DFT results

formula & space group & case & method & remark & result \\
\hline
ZrSiO4 & I41/amd & F on O's site next to a vacancy of Zr, charge -1 & DFT-r2SCAN & such values missed their lab check & O 1s BE(defective) − BE(pristine), initial state only, 2-atom mean for the higher-valued of 2 kinds of site at 3.3 Å from the defect centre -0.17 eV; ΔEB(O 1s) relative to the perfect crystal (initial state, mean of 3 atoms 3.5 Å from the defect centre) -0.01 eV \\
monoclinic ZrO₂ & - & Nb–vacancy complex (Nb_Zr–Vac_O), q = +1, 3-fold coordinated O site, host O–Zr bond lengths 2.05–2.16 Å & DFT-r2SCAN & such values missed their lab check & initial-state ΔEB(O 1s), defective minus perfect crystal, for a single atom 2.0 Å from the defect centre (lower signed value of 2 site types there) 0.64 eV; initial-state chemical shift of the oxygen 1s binding energy, referenced to the perfect lattice, for the atom with the higher value of 2 distinct kinds lying 2.0 Å from the centre of the defect 0.72 eV; initial-state O 1s core-level shift ΔEB with respect to the perfect crystal for the atom at 2.1 Å from the defect centre 0.93 eV; initial-state O 1s core-level shift ΔEB with respect to the perfect crystal for the atom at 2.4 Å from the defect centre 0.13 eV; oxygen 1s initial-state chemical shift in binding energy, referenced to the perfect lattice and averaged over the 2 atoms in the lower-valued of 2 distinct sets lying 3.1 Å from the centre of the defect 0.22 eV; initial-state chemical shift of the oxygen 1s binding energy, referenced to the perfect lattice, for the atom with the higher value of 2 distinct kinds lying 3.1 Å from the centre of the defect 0.36 eV \\
HfZrO₄ & Pc & La–Ta complex (La_Hf–Ta_Hf), defect with net charge 0 in the polar orthorhombic polymorph, (001) planes occupied alternately by hafnium and zirconium & DFT-r2SCAN & such values missed their lab check & ΔEB(O 1s) relative to the perfect crystal (initial state, mean of 2 atoms 3.1 Å from the defect centre) -0.23 eV; initial-state O 1s core-level shift ΔEB with respect to the perfect crystal for the atom at 3.2 Å from the defect centre 0.20 eV; initial-state ΔEB(O 1s), defective minus perfect crystal, for a single atom 3.7 Å from the defect centre (lower signed value of 2 site types there) 0.12 eV; initial-state chemical shift of the oxygen 1s binding energy, referenced to the perfect lattice, for the atom with the higher value of 2 distinct kinds lying 3.7 Å from the centre of the defect 0.46 eV; initial-state O 1s core-level shift ΔEB with respect to the perfect crystal for the atom at 3.9 Å from the defect centre 0.19 eV; initial-state O 1s core-level shift ΔEB with respect to the perfect crystal for the atom at 4.0 Å from the defect centre -0.21 eV \\
bixbyite In₂O₃ & Ia-3 & Mg–W complex (Mg_In–W_In), q = +2, In sites with In–O = 2.18 Å (×6) and In–O = 2.13–2.23 Å (×6), respectively & DFT-r2SCAN & such values missed their lab check & initial-state O 1s core-level shift ΔEB with respect to the perfect crystal for the atom at 1.3 Å from the defect centre 1.06 eV; initial-state O 1s core-level shift ΔEB with respect to the perfect crystal for the atom at 1.4 Å from the defect centre 1.69 eV; initial-state O 1s core-level shift ΔEB with respect to the perfect crystal for the atom at 2.5 Å from the defect centre 0.31 eV; initial-state ΔEB(O 1s), defective minus perfect crystal, for a single atom 2.7 Å from the defect centre (lower signed value of 2 site types there) 0.27 eV; initial-state chemical shift of the oxygen 1s binding energy, referenced to the perfect lattice, for the atom with the higher value of 2 distinct kinds lying 2.7 Å from the centre of the defect 1.68 eV; initial-state O 1s core-level shift ΔEB with respect to the perfect crystal for the atom at 2.8 Å from the defect centre 1.17 eV \\
zircon-type HfSiO₄ & - & Ti–vacancy complex (Ti_Hf–Vac_Hf), charge state 0 & DFT-r2SCAN & such values missed their lab check & initial-state O 1s core-level shift ΔEB with respect to the perfect crystal for the atom at 1.2 Å from the defect centre 0.00 eV; initial-state O 1s core-level shift ΔEB with respect to the perfect crystal for the atom at 1.9 Å from the defect centre 1.94 eV; O 1s binding-energy shift from the defect-free crystal in the initial-state approximation (average of 2 atoms 2.6 Å from the defect center, 3rd highest shift of 3 distinct groups at that distance) 0.01 eV; initial-state O 1s core-level shift (ΔBE) from pristine bulk for one atom in the shell 2.6 Å from the defect center, ranked 2nd of the shell's 3 site classes by decreasing value 0.33 eV; initial-state O 1s core-level binding-energy shift relative to the perfect crystal (single atom 2.6 Å from the defect center, highest value among 3 inequivalent sites at that distance) 2.06 eV; initial-state O 1s core-level shift ΔEB with respect to the perfect crystal for the atom at 2.8 Å from the defect centre -1.30 eV \\
A-La₂O₃ & - & N–Zr complex (N_O–Zr_La), q = 0, 4-fold coordinated O site, host O–La bond lengths 2.37–2.45 Å & DFT-r2SCAN & such values missed their lab check & ΔEB(O 1s) relative to the perfect crystal (initial state, mean of 3 atoms 2.2 Å from the defect centre) 0.43 eV; oxygen 1s initial-state chemical shift in binding energy, referenced to the perfect lattice and averaged over the 3 atoms in the lower-valued of 2 distinct sets lying 3.9 Å from the centre of the defect -0.12 eV; O 1s BE(defective) − BE(pristine), initial state only, 3-atom mean for the higher-valued of 2 kinds of site at 3.9 Å from the defect centre 0.00 eV; initial-state O 1s core-level shift ΔEB with respect to the perfect crystal for the atom at 4.0 Å from the defect centre 0.04 eV \\
monoclinic Ga₂O₃ & - & Hf–vacancy complex (Hf_Ga–Vac_Ga), q = -2, 4-fold coordinated Ga site, host Ga–O bond lengths 1.84–1.87 Å & DFT-r2SCAN & such values missed their lab check & ΔEB(O 1s) relative to the perfect crystal (initial state, mean of 2 atoms 2.0 Å from the defect centre) -1.11 eV; ΔEB(O 1s) relative to the perfect crystal (initial state, mean of 4 atoms 2.1 Å from the defect centre) -1.02 eV; ΔEB(O 1s) relative to the perfect crystal (initial state, mean of 2 atoms 3.8 Å from the defect centre) -1.96 eV \\
monoclinic HfO2 & P21/c & Ba on Hf's site next to N on O's site, charge +3, on the O site with 3 Hf at 2.04 to 2.14 Å & DFT-r2SCAN & such values missed their lab check & initial-state O 1s core-level shift ΔEB with respect to the perfect crystal for the atom at 5.6 Å from the defect centre 1.09 eV \\
wurtzite BeO & P63mc & F on O's site next to Li on Be's site, charge 0 & DFT-r2SCAN & such values missed their lab check & initial-state O 1s core-level shift ΔEB with respect to the perfect crystal for the atom at 2.2 Å from the defect centre -0.89 eV; ΔEB(O 1s) relative to the perfect crystal (initial state, mean of 2 atoms 2.3 Å from the defect centre) -0.97 eV; ΔEB(O 1s) relative to the perfect crystal (initial state, mean of 2 atoms 3.2 Å from the defect centre) 0.29 eV; ΔEB(O 1s) relative to the perfect crystal (initial state, mean of 2 atoms 3.4 Å from the defect centre) 0.28 eV \\
α-Al₂O₃ & R-3c & Y–vacancy complex (Y_Al–Vac_Al), charge state -3 & DFT-r2SCAN & such values missed their lab check & initial-state O 1s core-level shift ΔEB with respect to the perfect crystal for the atom at 4.5 Å from the defect centre -2.13 eV; initial-state O 1s core-level shift ΔEB with respect to the perfect crystal for the atom at 4.6 Å from the defect centre -1.16 eV \\
C-type Y₂O₃ & - & F–Si complex (F_O–Si_Y), q = -2, 6-fold coordinated Y site, host Y–O bond lengths 2.25–2.33 Å & DFT-r2SCAN & such values missed their lab check & initial-state ΔEB(O 1s), defective minus perfect crystal, for a single atom 4.3 Å from the defect centre (lower signed value of 2 site types there) -0.65 eV; initial-state chemical shift of the oxygen 1s binding energy, referenced to the perfect lattice, for the atom with the higher value of 2 distinct kinds lying 4.3 Å from the centre of the defect -0.59 eV; initial-state O 1s core-level shift ΔEB with respect to the perfect crystal for the atom at 5.7 Å from the defect centre -0.64 eV \\
Si2N2O & Cmc21 & vanadium (V, which isn't a vacancy) on Si's site, charge +1 & DFT-r2SCAN & such values missed their lab check & initial-state O 1s core-level shift ΔEB with respect to the perfect crystal for the atom at 1.7 Å from the defect centre 1.36 eV; initial-state ΔEB(N 1s), defective minus perfect crystal, for a single atom 1.8 Å from the defect centre (lower signed value of 2 site types there) 1.42 eV; N 1s BE(defective) − BE(pristine), initial state only, 2-atom mean for the higher-valued of 2 kinds of site at 1.8 Å from the defect centre 1.60 eV; ΔEB(N 1s) relative to the perfect crystal (initial state, mean of 2 atoms 3.2 Å from the defect centre) 0.78 eV; initial-state O 1s core-level shift ΔEB with respect to the perfect crystal for the atom at 3.3 Å from the defect centre 0.75 eV; initial-state N 1s core-level shift ΔEB with respect to the perfect crystal for the atom at 3.5 Å from the defect centre 0.76 eV \\
cubic Sc₂O₃ & Ia-3 & F–Zr complex (F_O–Zr_Sc), q = 0, 6-fold coordinated Sc site, host Sc–O bond lengths 2.08–2.16 Å & DFT-r2SCAN & such values missed their lab check & initial-state O 1s core-level shift ΔEB with respect to the perfect crystal for the atom at 3.4 Å from the defect centre 0.14 eV; initial-state O 1s core-level shift ΔEB with respect to the perfect crystal for the atom at 3.5 Å from the defect centre 0.17 eV; initial-state O 1s core-level shift ΔEB with respect to the perfect crystal for the atom at 4.2 Å from the defect centre 0.12 eV; initial-state O 1s core-level shift ΔEB with respect to the perfect crystal for the atom at 4.4 Å from the defect centre 0.06 eV; initial-state O 1s core-level shift ΔEB with respect to the perfect crystal for the atom at 4.6 Å from the defect centre 0.26 eV \\